Computed values

compound  symmetry  system  expt.  functional  remark  result
MgNi4Zn8  I4/mmm, #139  -  -  r2SCAN, for the best-conducting or the mean polarisation  -  energy ħω_pl of the lowest plasma resonance (highest-conductivity or mean polarisation) 12.88 eV
BaS3Te  Pnma, #62  -  -  r2SCAN's bands fitted to HSE06's (with spin-orbit coupling)  -  Eg of the adopted band structure in HSE06 with spin-orbit interaction 2.73 eV
BiNa3O4  P2/c, #13  -  -  a photodiode's simulation (drift-diffusion, with HSE06's gap and AMSET on r2SCAN's bands)  -  PD bandwidth 2.24 GHz; bandwidth × quantum efficiency 2.24 GHz; photodiode saturation current density 123.9 A/cm²; photodiode quantum efficiency (QE) at 248 nm 100 %
La3N6Ta2  I4/mmm, #139  -  -  Eliashberg theory (on r2SCAN's linear response, with PBEsol's spin-orbit correction)  -  λ⟨ω²⟩ (r2SCAN, with any SOC correction) 563 meV²; logarithmic average phonon frequency ω_log in r2SCAN, including any spin-orbit correction 24.9 meV
InGa2AlO6  C2/c  -  -  HSEsol  -  mean atomic volume 10.8 Å³ per atom
Ba4In2Se5Te2  Imm2, #44  temperature: 600, bands: hse06, carriers: electrons, doping: 19  -  phonons at Γ and the response to a field (r2SCAN)  -  ε_static as supplied to AMSET 9.2; ħω_po 18 meV
Hg2PSb3Sn2  C2, #5  temperature: 300  -  Boltzmann equation in the hybrid HSE06  without scattering by electrons, k-mesh untested; metallic, and in good metals electrons carry most of the heat; the lattice part leaves out scattering by electrons, so may be too high  average lattice thermal conductivity at 300 K from the Boltzmann transport equation (HSE06) 1.33 W/m-K; HSE06 Boltzmann-transport lattice thermal conductivity κl along the poorest-conducting direction at 300 K 1.24 W/m-K; ratio of maximum to minimum directional lattice thermal conductivity at 300 K from the Boltzmann transport equation with HSE06 1.13
AuScSe2  R-3m, #166  -  -  r²SCAN  -  mean atomic volume 26.1 Å³ per atom
ilmenite-type zinc metatitanate  R-3, #148  -  -  Boltzmann equation in r2SCAN  -  fraction of the phonon thermal conductivity carried by interband tunneling at 300 K (r2SCAN BTE) 9.06 %; ratio of maximum to minimum directional lattice thermal conductivity at 300 K from the Boltzmann transport equation with the r2SCAN functional 1.22; lattice thermal conductivity along the least conductive direction at 300 K (r2SCAN) 5.35 W/m-K; mean relative phonon linewidth at 300 K (BTE, r2SCAN) 3.19 %; κl,avg (300 K, phonon BTE, r2SCAN) 6.15 W/m-K
N4NbZr4  I4/m, #87  -  -  r²SCAN  -  mean atomic volume 13.0 Å³ per atom
Fe3MnNb8O24  P2, #3  -  -  r2SCAN+U  -  mean atomic volume 11.6 Å³ per atom
Ba3CeSe7  Imm2, #44  -  -  HSE06  -  calculated smallest direct gap 1.84 eV
Na2O6Si2Zn  C2/c, #15  -  -  HSE06  -  calculated band gap 5.53 eV
GaGe3Sr3  Imm2, #44  -  -  r²SCAN  -  lowest zone-center optical phonon frequency 55 cm⁻¹; highest Γ-point phonon frequency without LO–TO splitting 240 cm⁻¹
tetragonal spinel copper chromite  -  gap: HSE06  -  r2SCAN+U with the gap of HSE06, with independent particles  -  layer thickness d (OD = 3, λ = 193 nm) 194 nm; refractive index n of the film at 193 nm 2.47; k_film(193 nm) 0.53
AgInTe3Zn  Cm, #8  temperature: 300  -  Boltzmann equation in PET-MAD, on a structure that the potential relaxed and DFT didn't  -  relative coherence contribution to the lattice thermal conductivity at 300 K (BTE, machine-learned potential) 2.16 %; fraction of the scattering of heat-carrying phonons arising from four-phonon (4ph) processes at 300 K in a Boltzmann transport calculation with a machine learning interatomic potential (MLIP) 21.4 %; cutoff MFP giving half of the total lattice thermal conductivity at 300 K by the BTE with a machine-learned force field 90.7 nm; κ_lat (a axis, 300 K, MLIP-BTE) 2.92 W/m-K; lattice contribution to the thermal conductivity along b at 300 K (Boltzmann transport, ML interatomic potential) 3.03 W/m-K; κph ∥ c (300 K, BTE, ML potential) 2.79 W/m-K
yttrium heptatantalate (YTa7O19)  P-6c2, #188  -  -  r2SCAN with independent particles and HSE06's gap, at long wavelengths  -  long-wavelength birefringence in the independent-particle approximation 0.060; n(0) (IPA) 2.15
LaSbTe  Pnma, #62  (001) face  -  r2SCAN+rVV10  -  E_surf 0.84 J/m2
sodium silicide (NaSi)  C2/c, #15  -  -  r2SCAN+rVV10  -  shear modulus 13 GPa; Young's modulus E 32 GPa
Ba2SiTe4  P21/m, #11  -  density = 5.2 g/cm³ (monoclinic, calculated from lattice parameters, X-ray)  HSE06  -  calculated smallest direct gap 1.93 eV; ρ 5.07 g/cc; energy above the convex hull of competing phases 0 meV/atom
Ag2BeGeSe4  I-4, #82  -  -  AMSET without the carriers' screening of phonons (r2SCAN's bands fitted to HSE06's, with spin-orbit coupling)  -  μh (AMSET, 300 K) 58 cm²/Vs; AMSET-calculated p-type power factor maximized over carrier concentration at 300 K 5.1 μW/(cm K²); thermoelectric power from AMSET for 10¹⁹ holes/cm³ at 300 K 251 μV/K; peak p-type ZT at 300 K with an assumed lattice thermal conductivity 0.13; second-best-axis μp at 300 K computed with AMSET 44 cm²/Vs; intrinsic hole–polar-phonon scattering rate at 300 K 47.3 per ps
Ag2Ga2SeTe3  C2, #5  -  -  DD-r2SCANH with spin-orbit coupling  -  calculated band gap 1.19 eV
MoNZr  P4/nmm, #129  -  -  r²SCAN  -  superconducting gap variation over the Fermi surface (r2SCAN) 75 %; clean-limit coherence length (r2SCAN) 329 nm; clean-limit London penetration depth (r2SCAN) 48 nm; twice the first moment of the Eliashberg function α²F(ω) in r2SCAN 613 meV²; logarithmic average phonon frequency ω_log in r2SCAN 28.2 meV; defect-free depairing current density jdp 13.4 MA/cm²
Cr6O11  P-1  (010) surface  -  r²SCAN  -  E_vac − EF 5.38 eV